{"compound": "Ru4Zn3Sn", "space_group": "I4/mmm, No. 139", "method": "LDA", "bulk modulus B0 [GPa]": 225}
{"compound": "MnRuRhGe", "space_group": "F-43m, No. 216", "method": "LDA", "bulk modulus B0 [GPa]": 255}
{"compound": "LaBiSc2O6", "space_group": "Pmn21, No. 31", "method": "MACE-MPA-0 (machine-learned potential)", "bulk modulus B0 [GPa]": 148}
{"compound": "Fe4CoPd2Ni", "space_group": "P4/mmm, No. 123", "method": "EAM (force field)", "bulk modulus B0 [GPa]": 153}
{"compound": "Pb2CoPO6", "space_group": "Fm-3m, No. 225", "method": "MACE-MPA-0 (machine-learned potential)", "bulk modulus B0 [GPa]": 142}
{"compound": "KBiSn2O6", "space_group": "R3, No. 146", "method": "PET-MAD-S 1.6 (machine-learned potential)", "bulk modulus B0 [GPa]": 129}
{"compound": "Hf2TaRu", "space_group": "P4/mmm, No. 123", "method": "PBEsol", "bulk modulus B0 [GPa]": 176}
{"compound": "Ca5Pt2Sn", "space_group": "I4/mcm, No. 140", "system": "keeping the Sr5Pt2Sn lattice", "method": "SevenNet-l3i5 (machine-learned potential)", "bulk modulus B0 [GPa]": 15}
{"compound": "ScAl6GaAs8", "space_group": "P3m1", "method": "r2SCAN", "remark": "doubtful: the cell is unstable against strain in DFT", "bulk modulus B0 [GPa]": 73}
{"compound": "Ta2Mo9", "space_group": "C2/m, No. 12", "method": "PET-OMat-S (machine-learned potential)", "bulk modulus B0 [GPa]": 241}
{"compound": "HfTaSi4C6", "space_group": "Cm, No. 8", "method": "MACE-MPA-0 (machine-learned potential)", "bulk modulus B0 [GPa]": 159}
{"compound": "Pd6Cu", "space_group": "R-3", "method": "r2SCAN", "bulk modulus B0 [GPa]": 182}
{"compound": "Pb2LaNbO6", "space_group": "C2/m, No. 12", "method": "r2SCAN", "bulk modulus B0 [GPa]": 97}
{"compound": "Cs6RbKCu4P4", "space_group": "Cm, No. 8", "method": "PET-OMAD-S (machine-learned potential)", "bulk modulus B0 [GPa]": 20}
{"compound": "CaCo3CuB", "space_group": "P6/mmm, No. 191", "method": "SevenNet-0 (machine-learned potential)", "bulk modulus B0 [GPa]": 137}
{"compound": "La2PtCuAl4", "space_group": "Amm2, No. 38", "method": "PBEsol", "bulk modulus B0 [GPa]": 84}
{"compound": "PtCo2Pd", "space_group": "P3m1, No. 156", "method": "PBEsol", "bulk modulus B0 [GPa]": 237}
{"compound": "Ti6InBi", "space_group": "Pm-3", "method": "PBEsol", "bulk modulus B0 [GPa]": 118}
{"compound": "Nb3AlN", "space_group": "Cmcm, No. 63", "system": "keeping the Nb3GaN lattice", "method": "r2SCAN", "bulk modulus B0 [GPa]": 219}
{"compound": "Ti2Pt8Zn3InGa2", "space_group": "I4/mmm, No. 139", "method": "PET-OMat-S (machine-learned potential)", "bulk modulus B0 [GPa]": 169}
{"compound": "Rb2InAuH6", "space_group": "I4/mmm, No. 139", "method": "PBEsol", "bulk modulus B0 [GPa]": 24}
{"compound": "Sr3AsClBr2", "space_group": "P4/mmm, No. 123", "method": "PET-OMat-S (machine-learned potential)", "bulk modulus B0 [GPa]": 31}
{"compound": "YSc2AlC", "space_group": "P4/mmm, No. 123", "method": "PBEsol", "bulk modulus B0 [GPa]": 98}
{"compound": "Ti2Cu3Ru", "space_group": "Cmmm, No. 65", "method": "PBEsol", "bulk modulus B0 [GPa]": 169}
{"compound": "Co2Pt2NiAl", "space_group": "C2/m, No. 12", "method": "PET-OMat-S (machine-learned potential)", "bulk modulus B0 [GPa]": 190}
{"compound": "TiZnPb2", "space_group": "P4/mmm", "method": "HSE06", "bulk modulus B0 [GPa]": 70}
{"compound": "Y5As", "space_group": "R-3m, No. 166", "method": "SevenNet-l3i5 (machine-learned potential)", "bulk modulus B0 [GPa]": 46}
{"compound": "CaTiSeO6", "space_group": "P312, No. 149", "system": "keeping the CaGeSeO6 lattice", "method": "SevenNet-l3i5 (machine-learned potential)", "bulk modulus B0 [GPa]": 114}
{"compound": "Ir2Ga2Sn", "space_group": "P-3m1", "method": "HSE12", "bulk modulus B0 [GPa]": 180}
{"compound": "KUF6", "space_group": "R-3, No. 148", "method": "HISS", "bulk modulus B0 [GPa]": 10}
{"compound": "Ba3SnS4", "space_group": "Pmm2, No. 25", "method": "r2SCAN", "bulk modulus B0 [GPa]": 39}
{"compound": "Ba2RuBiO6", "space_group": "Fm-3m, No. 225", "method": "MACE-MPA-0 (machine-learned potential)", "remark": "not the ground state", "bulk modulus B0 [GPa]": 124}